Simulation summary

the reaction cyclo[C(CH3)(SiCl3)CHCHCHCH]* → (MeCp)* + SiCl3* on Si-terminated ZrSi2(021) (axes c < a < b)
functional: RPBE//rev-vdW-DF2
remark: further bonds break past the saddle
energy of the transition state relative to the gas-phase reactant: 1.53 eV